Calculated properties

compound	symmetry	system	theory	remark	ΔE_B(C 1s) relative to C_Si (q = 0) [eV]	initial-state contribution to the C 1s core-level shift relative to substitutional C on the Si site in charge state 0 [eV]	final-state component of the C 1s CLS (vs. C_Si with q = 0) [eV]
α-quartz SiO2	P3221	C on Si's site next to interstitial Cu, charge +1, atom: C with 4 O at 1.36 to 1.45 Å, part of the defect	r2SCAN ΔSCF	such values missed their lab check	1.03	1.20	-0.17